Formula  Space group  System  Method  Remark  Result
molybdenum phosphide  P$\bar{6}$m2, #187  vacancy-mediated Mn diffusion, Mo-site substitutional–vacancy pair, vacancy also on the Mo site  RPBE on r2SCAN geometries  not checked against measurements  vacancy–solute binding energy, positive for attraction 0.04 eV
bare (100)-oriented TiN surface  -  ordered monolayer of the alcohol C8H18O (R-OH → RO* + ½ H2, R = octyl), 4.48 molecules per square nanometre, with 2 in the computational cell  r2SCAN+rVV10 on rev-vdW-DF2 geometries  this kind of calculation missed its lab check; such changes were mostly too negative  overlayer-induced change in work function ΔW 0.47 eV
Si dangling bond (backed by three Si) with added SH near the interface of nitrided SiO2 on Si(001)  -  Si side of interface 1, d = 1.4 Å  r2SCAN meta-GGA  one site in one model; the site was built around H, so may be tight; a lower structure may be missing; its depth differs with its charge; not checked against measurements  E$_{b}$ (positive if bound) relative to an isolated SH radical at fixed charge 0 2.99 eV; binding energy relative to the gas-phase SH radical (positive when bound), Fermi energy at the VBM of Si 2.99 eV; binding energy (positive if bound) relative to a free SH radical, Fermi level at mid-gap of Si 2.99 eV; binding energy relative to an isolated SH radical (positive if bound), E$_{F}$ at the Si conduction-band minimum 2.80 eV
tellurobismuthite (bismuth telluride)  -  La at the Bi position (La$_{\mathrm{Bi}}$), μ$_{i}$ = μ$_{i}$(pure element) for every species  r2SCAN+rVV10 with HSE06 band edges  not checked against measurements  formation energy with the Fermi level at midgap -3.46 eV; ground-state defect charge for E$_{F}$ − E$_{V}$ = E$_{g}$/2 0.00 e
V_N near the interface of coherently strained Al$_{0.25}$Ga$_{0.75}$N on GaN(0001)  -  6.2 Å into the GaN from interface 2, the N face, (000-1), of GaN against Al0.25Ga0.75N, total charge +2, reaction: H in the N vacancy → the vacancy + H on a nearby anion  r2SCAN + transition-state theory with a kT/h prefactor  one path at one site in one model; the products have a lower arrangement; not checked against measurements  log10(k$_{reverse}$ [s⁻¹]) at 125 °C, incl. ZPE 5.2; log10(k$_{reverse}$ [s⁻¹]) at 400 °C, incl. ZPE 8.6
amorphous GaZnO_x (Ga/Zn = 1/5)  -  O atom (bonded to 3 Ga; 3.85 Å from the defect) at interstitial H (charge -1; as a hydroxyl; nearest metals Ga at 2.4 Å, Zn at 2.6 Å, Zn at 2.7 Å, Zn at 2.8 Å and Zn at 2.8 Å)  HSE06 on r2SCAN geometries  such values missed their lab check; a learned potential made the glass; metals trap two of the electrons, and in HSE06 such forms are almost never as stable as charge +1; includes a lasting rearrangement of the glass  ¹⁷O quadrupolar coupling constant C_Q 6.25 MHz
aqueous conversion of [NiBr2(H2O)4] (octahedral, triplet) to [NiBr2(H2O)3] (square pyramidal, triplet)  -  H₂O(l) used to balance the equation  PBE0-D3(BJ)/SMD//B3LYP-D4 with no outer waters  not checked against measurements  standard Gibbs free energy change at 25 °C 13.7 kJ mol⁻¹
a 6-atom Sb cluster on Pt(111)  -  unreacted with the surface  r2SCAN+rVV10  this method missed its lab check; a larger cell may hold a lower, longer shape; the program warned about an electronic state  energy difference between heaped or upright and flat-lying structures (former minus latter) 4.80 eV
a CuInP2S6-type monolayer of CuInP2Se6  -  at -4% biaxial strain, relaxed from a polar start, dipole pointing down  r2SCAN meta-GGA  not checked against measurements  valence band maximum with respect to the top-surface vacuum level -5.243 eV; conduction band edge with respect to the vacuum level above the slab -3.677 eV
Ni(iPr-dad)2 adsorbed on Ni/Si-terminated NiSi(111) precovered with 2.6 H per nm²  -  1.54 nm² cell, iPr-dad: 1,4-diisopropyl-1,4-diazabutadiene  rev-vdW-DF2  -  net Bader charge of the adsorbate 0.27 e; work-function difference between the surface with and without the adsorbate -1.30 eV; wavenumber of the stiffest harmonic adsorbate mode 3096 cm⁻¹
bixbyite indium(III) oxide  -  F interstitial complexed with Mg at the In position (F$_{\mathrm{i}}$–Mg$_{\mathrm{In}}$), charge -1, spin 1/2, on the In site with 6 O at a mean 2.18 Å, about C1 symmetry, nucleus: O with 3 In at 2.12 to 2.18 Å and 1 Mg at 2.19 Å, 2.61 Å from the atom with the most spin  r2SCAN on HSE06 geometries  a lower, rearranged state exists; in a test radical the isotropic part was over 25% off the all-electron value  ¹⁷O isotropic hyperfine coupling constant -23.1 MHz; ¹⁷O anisotropic HFCC A$_{aniso}$ (A∥ = A$_{iso}$ + 2A_aniso) -15.8 MHz
Si–N bond scission by aqueous HF/HCl in the SiN_x model cluster Si(OH)F$_{2}$-NHSiH$_{3}$  -  associative alternative to the most favorable pathway found, 1 M etchant as a preformed complex, 3 added explicit waters  PBE0-D3(BJ)/SMD//B3LYP-D4  this method missed its lab check; rough, as a constrained structure stands in for a saddle; ωB97M-V's Si-N barriers are far below those from measured etch rates  Gibbs free energy barrier at 25 °C (largest rise from the reactants or any preceding minimum) 58.0 kJ mol⁻¹
the aqueous cleavage of the Zr-O bond of Zr(OH)3-OZr(OH)3 (a cluster model of ZrO2) by OH⁻  -  6 further explicit waters, etchant at 1 mol/L, hydrolysis  r2SCAN-D4/SMD//B3LYP-D4  this method missed its lab check; the metal has fewer neighbors than in many solids, so may react far more easily than its film; the metal may hold too few waters; ωB97M-V's barriers on metals are below measured ones; forms with a further bridge, which can be much lower, were left out  Gibbs free energy barrier at 25 °C (largest rise from the reactants or any preceding minimum) 41.5 kJ mol⁻¹; log10 k (Eyring, per bond, k in s⁻¹, 25 °C, 1 M etchant) 5.5
zincblende Ge$_{0.5}$Si$_{0.5}$  -  Rh at the Ge position (Rh$_{\mathrm{Ge}}$), ordered model, charge 0, 1 unpaired electron, N$_{d}$ = 1·10²⁰ cm⁻³, T = 300 K, relaxation-time approx.  r2SCAN + T-matrix and Boltzmann transport  this method missed its lab check; leaves out scattering by the defect's spin or reorientation; rough, as its electronic state depends on the k-points; the real, disordered material conducts heat much less well  frequency below which phonons carry 50% of the heat 2.8 THz; phonon mean-free-path threshold below which 50% of heat conduction occurs 83 nm
dissociation of adsorbed (CH3)2NNH2 into CH3N(CH2)NH2* and H* on Rh(111) bearing 1.3 hexafluoroacetylacetonate per nm²  -  1.57 nm² cell, hfac: hexafluoroacetylacetonate  harmonic transition-state theory on rev-vdW-DF2  this method missed its lab check on clean surfaces' barriers; may be too fast, as any rise to the separated fragments isn't counted  log10 of the forward rate constant in s⁻¹ at 200 °C 6.8; log10 of the forward rate constant in s⁻¹ at 300 °C 7.8; log10 of the forward rate constant in s⁻¹ at 400 °C 8.5
amorphous phase of In-Ga-Zn-O with 5:1:6 cation stoichiometry  -  O atom (neighbours Zn at 1.96 Å (which has 4 O), Zn at 1.98 Å (4 O), Zn at 2.03 Å (5 O), In at 2.14 Å (5 O)), quenched sample no. 7, free of defects, convolved with a 1 eV broadening function, energies calibrated on the observed peak of ZnO  r2SCAN with a full core hole  such values missed their lab check; a learned potential made the glass  O K-edge onset energy (σ = 0.25 Mb) 532.20 eV; O K-edge absorption centroid position in the 528–548 eV window 538.75 eV; O K-edge NEXAFS peak position (1st of 2) 534.2 eV; O K-edge XAS peak position (peak 2 of 2) 546.8 eV
wurtzite AlN  P63mc  Pd on Al's site, charge +1, spin 1, about C3v symmetry, nucleus: Al with 4 N at 1.88 to 1.98 Å, 4.82 Å from the atom with the most spin  HSE06 hybrid DFT  the isotropic part lacks core polarization  aluminum-27 A-tensor principal value closest to zero -0.06 MHz; intermediate-magnitude principal value of the ²⁷Al hyperfine tensor -0.06 MHz; aluminum-27 A-tensor principal value with the largest magnitude 0.57 MHz
thermal atomic layer deposition of ruthenium on the Ru(10$\bar{1}$1) surface with Ru(dmbd)(CO)$_{3}$ followed by O$_{2}$ and then H$_{2}$  -  doses: 10 Pa for 2 s then 100 Pa for 10 s then 100 Pa for 10 s, with 5 s purges, dmbd: 2,3-dimethylbutadiene  a mean-field microkinetic model on optB88-vdW//rev-vdW-DF2 (worse than guessing on published processes)  this model missed its lab check; the precursor already loosens a ligand as it lands; the model has no sink for the precursor's carbon, so any that stays limits growth; saturation is unsure, as dense layers rebuild the surface; self-limited growth; the cycles swing, perhaps falsely, and their mean is taken  net number of Ru atoms deposited per unit area per cycle at 200 °C 1.4 atoms/nm²
Pd_Ru in a-Ru$_{80}$P$_{20}$  -  mean across local environments, one per site  PBEsol on r2SCAN geometries  not checked against measurements; a learned potential made the glass; sites were chosen for an easy hop of the host's atom  solute–vacancy binding energy for an adjacent Ru vacancy (positive = attraction) 0.26 eV; E$_{m}$ (hop into adjacent Ru vacancy) 0.76 eV
amorphous InGaO_x (In/Ga = 3/1)  -  Ga atom (bonded to 4 O; 3.72 Å from the defect) at an O vacancy holding one H (charge +1; as H on metal; the missing O was bonded to 3 In and 1 Ga; nearest metals In at 2.0 Å, In at 2.1 Å, Ga at 2.1 Å, In at 2.7 Å and Ga at 3.7 Å)  LAK on r2SCAN geometries  such values missed their lab check; a learned potential made the glass; the sign means little, as η is near 1  gallium-71 quadrupolar coupling C_Q 22.9 MHz
elementary step N(CH$_{3}$)$_{2}$* → CH$_{3}$NCH$_{2}$* + H* on the Si termination of NbSi$_{2}$(10$\bar{1}$2) at 5.9 nm⁻² N precoverage  -  surface cell area 1.53 nm²  rev-vdW-DF2  not checked against measurements; the surface itself rearranges; the layer rearranges into a lower form than its reference; the layer has a lower arrangement that the search missed  ΔE$_{rxn}$ (species adsorbed separately) 0.07 eV
beta-Si3N4  P63/m  Si on N's site next to Ti on Si's site, charge +2, spin 3/2, on the N site with 3 Si at a mean 1.74 Å, about Cs symmetry, nucleus: Si with 4 N at 1.73 to 1.75 Å, 4.14 Å from the atom with the most spin, mean of 2 alike  HSE06 hybrid DFT  the ground state is unsure  N↑ − N↓ in the atom's Voronoi cell 0.007 electrons; s contribution to the site's PAW-sphere spin magnetisation 0.002 electrons; integrated p spin density inside the atomic PAW sphere 0.003 electrons; N$_{d}$↑ − N$_{d}$↓ in the atom's PAW sphere 0.001 electrons
4H-silicon carbide  -  C vacancy complexed with Sc at the Si position (V$_{\mathrm{C}}$–Sc$_{\mathrm{Si}}$), 4H polytype, charge -2, spin 1/2, on the hexagonal site of C and the quasi-cubic site of Si, about Cs symmetry, nucleus: Sc with 4 C at 2.18 to 2.95 Å, part of the defect and with the most spin  PBEsol on HSE06 geometries  -  N↑ − N↓ in the atom's Voronoi cell 0.199 electrons
amorphous phase of In-Ga-Zn-O with 1:4:1 cation stoichiometry  -  O atom (neighbours Ga at 1.87 Å (which has 3 O), Zn at 2.08 Å (4 O), In at 2.17 Å (5 O), Ga at 2.29 Å (5 O); 2.87 Å from the defect) at an O vacancy holding two H (charge 0; as two H on metals; the missing O was bonded to 3 Ga; nearest metals Ga at 2.1 Å, Ga at 2.3 Å, Ga at 2.9 Å, Zn at 3.0 Å and Ga at 3.2 Å)  LAK on r2SCAN geometries  such values missed their lab check; a learned potential made the glass; includes a lasting rearrangement of the glass  ¹⁷O quadrupolar coupling constant C_Q 2.67 MHz; electric field gradient asymmetry parameter 0.51
Si(100)-(2×1), with one H on each dimer atom, then modified (H replaced by I: 0.8 per nm²)  -  recoil ejection of SiI from the surface, kick along the outward normal to the group SiI as a whole, which has 3 Si-Si bonds to the surface and whose Si lies 2.29 Å below the highest atom, 1.18 nm² cell at 0 K, one trajectory after a recoil of 33.0 eV  r2SCAN molecular dynamics  -  ΔPE at 60.8 fs 7.84 eV; ΔPE at 70.02 fs 8.66 eV; ΔPE at 79.38 fs 9.24 eV
Si2CN4  Aea2  Co on C's site, with chemical potentials relative to the elements of 0 eV for Co and 0 eV for C  r2SCAN with HSE06 band edges  the host itself is unstable; the chemical potentials are unsure; not converged with the cell's size; an unsure finite-size correction; not checked against measurements  E$_{form}$ at the VBM (q = -3) 16.36 eV; E$_{form}$ at the VBM (q = -4) 22.84 eV
single Sn adatom at a densely packed step edge of Mo(110)  -  -  transition-state theory on PBEsol with r2SCAN+rVV10's prefactor  the same calculation in r2SCAN+rVV10 missed its lab check on barriers  hop frequency per pathway on the terrace at 25 °C 91000 s⁻¹; hop frequency per pathway on the terrace at 100 °C 2.7e+06 s⁻¹; hop frequency per pathway on the terrace at 250 °C 1.3e+08 s⁻¹; hop frequency per pathway on the terrace at 400 °C 1.1e+09 s⁻¹
B4 zinc oxide  -  Na at the Zn position complexed with N at the O position (Na$_{\mathrm{Zn}}$–N$_{\mathrm{O}}$), charge +2, spin 1, about C1 symmetry, nucleus: O with 4 Zn at 1.92 to 1.98 Å, 2.96 Å from the atom with the most spin  DD-PBE0 on HSE06 geometries  -  ¹⁷O isotropic hyperfine coupling constant -3.15 MHz; ¹⁷O anisotropic HFCC A$_{aniso}$ (A∥ = A$_{iso}$ + 2A_aniso) -1.55 MHz; eQV_zz/h at the ¹⁷O nucleus -0.81 MHz; N↑ − N↓ in the atom's Voronoi cell 0.017 electrons
wurtzite gallium nitride  -  Ga vacancy complexed with Fe at the Ga position (V$_{\mathrm{Ga}}$–Fe$_{\mathrm{Ga}}$), lowest formation energy configuration for each q  r2SCAN meta-GGA  the spin is unsure; not checked against measurements  minimum principal component of the elastic dipole tensor for q = 0 (positive = expansive) 1.7 eV; intermediate eigenvalue of the elastic dipole tensor in charge state 0 (positive for lattice expansion) 2.6 eV; elastic dipole tensor, max. principal value (q = 0, > 0 for expansion) 3.6 eV
m-zirconium dioxide  -  C interstitial (C$_{\mathrm{i}}$), net magnetization 0 μB (q = +4), 1 μB (q = +3), metastable geometry for q = +4  HISS  one charge is never the lowest (negative U); the host also self-traps holes; such barriers missed their lab check, and real ones can be far lower  ΔE$_{b}$ for hole capture, q = +3 (classical, from potential energy curves along the configuration coordinate) 0.12 eV; activation barrier for capture of a hole at charge +3, Marcus model 0.13 eV
amorphous phase of In-Ga-Zn-O with 1:1:2 cation stoichiometry  -  O atom (of those within 4 Å) whose 1s level changes most at an O vacancy holding one H (charge -1; with two electrons trapped on metals)  r2SCAN ΔSCF  not checked against measurements; a learned potential made the glass; without the cell's charged background, about 0.2 eV higher per unit of positive charge; most sites may ionize in a larger cell; some sites include a lasting rearrangement of the glass; most sites are probably less stable than at charge +1  relative O 1s binding energy (O mean in the defect-free film set to zero), mean across the 3 sites with 1 In + 3 Zn coordination -0.42 eV; O 1s BE shift vs. the defect-free film's O mean (average of the 4 sites with 3 Zn as bonded neighbors) -1.07 eV
structurally amorphous Ru$_{30}$W$_{45}$N$_{25}$  -  structure obtained by quenching the liquid  DFT (PBEsol)  a learned potential made the glass  density 14.9 g/cm³